Crystal	Space group	Case	Functional	Remark	Result
Pd$_3$Se$_2$	R32, no. 155	-	DFT (PBEsol)	without LO-TO splitting	highest zone-center phonon frequency 223 cm-1
La2Al2Se	R-3m	-	mBEEF	-	density of states within about 0.2 eV of the Fermi level 0.417 states/eV per atom
CuBiO$_4$	Cmmm, no. 65	-1% (001) biaxial strain	HISS	doubtful: it relaxed to a cell whose proportions differ from the given one's by over 8%	calculated band gap 0.0 eV
SnCdCu$_2$SSe$_3$	Cm, no. 8	-	r2SCAN meta-GGA	-	highest zone-centre vibration of the computed cell 309.4 cm⁻¹